HSE06 + transition-state theory with r2SCAN prefactors predicts that V_O in a-In-Ga-Zn-O (In:Ga:Zn = 3:1:1) (168-atom sample no. 6) (remark: a learned potential made the glass; not checked against measurements) has an activation energy of the defect's diffusivity (charge +2, 100 to 400 °C) of 1.78 eV and a log10 of the diffusivity's Arrhenius prefactor in cm²/s (charge +2, 100 to 400 °C) of 0.7. DFT (r2SCAN) predicts that an H atom (of a hydroxyl; nearest O at 0.986 and 1.91 Å; its O has Ga at 2.07 Å (which has 5 O), In at 2.21 Å (6 O), In at 2.46 Å (5 O)) at interstitial H (charge -1; as a hydroxyl; nearest metals Ga at 2.5 Å, In at 2.7 Å, Ga at 2.8 Å, In at 3.0 Å and Zn at 3.1 Å) in non-crystalline In–Ga–Zn oxide with [In]:[Ga]:[Zn] = 1:1:2 (remark: such values missed their lab check, which had only other elements; a learned potential made the glass; the structure isn't a minimum in HSE06; metals trap two of the electrons, and in HSE06 such forms are almost never as stable as charge +1; includes a lasting rearrangement of the glass) has a quadrupole coupling C_Q of ²H of 0.236 MHz and a field-gradient asymmetry η of 0.04.